| compound | symmetry | system | method | remark | result |
|---|---|---|---|---|---|
| Ni3SeO6 | R3 | - | DFT-LDA | not the ground state | largest atomic spin magnetic moment 1.511 μB |
| Na2H4NiSe2O10 | P-1 | - | r²SCAN0 | - | largest atomic spin magnetic moment 1.795 μB |
| HfTi2VO8 | P2 | under biaxial strain of +0.8% in the (010) plane | DFT (PBEsol) | - | largest atomic spin magnetic moment 0.707 μB; elastic strain energy 1.445 meV atom⁻¹; direction-averaged in-plane stress σ_ip (positive for tension) 2.800 GPa |
| Ca3Mn2O7 | Cmcm | under biaxial strain of -2.4% in the (001) plane | DFT (PBEsol) | - | largest atomic spin magnetic moment 2.587 μB; direction-averaged in-plane stress σ_ip (positive for tension) -8.922 GPa |